First-principles data

formula & symmetry & theory & imaginary part of the dielectric constant due to interband transitions at 0.5 eV & imaginary part of the dielectric constant due to interband transitions at 0.75 eV & imaginary part of the dielectric constant due to interband transitions at 1 eV & imaginary part of the dielectric constant due to interband transitions at 1.25 eV & imaginary part of the dielectric constant due to interband transitions at 1.5 eV & imaginary part of the dielectric constant due to interband transitions at 2 eV \\
\hline
orthorhombic Ca₃GaGe₃ & No. 44 & r2SCAN & 17 & 19 & 16 & 12 & 11 & 7.9 \\